Simulation summary

Calculations on Ga2In5As2Sb5 (R3m) with DFT-r2SCAN yield a density of 5.549 g/cm³, a mean distance to the nearest neighbour of 2.677 Å, a lattice constant a of 4.464 Å, a lattice constant c of 76.61 Å and a mean distance from the In site to its 4 nearest neighbours of 2.762 Å.
Calculations on Sc5InN6 (Pmmm) with DFT-r2SCAN yield a density of 5.019 g/cm³, a mean distance to the nearest neighbour of 2.250 Å, a lattice constant a of 3.213 Å, a lattice constant b of 4.539 Å, a lattice constant c of 9.610 Å and a mean distance from the In site to its 6 nearest neighbours of 2.306 Å.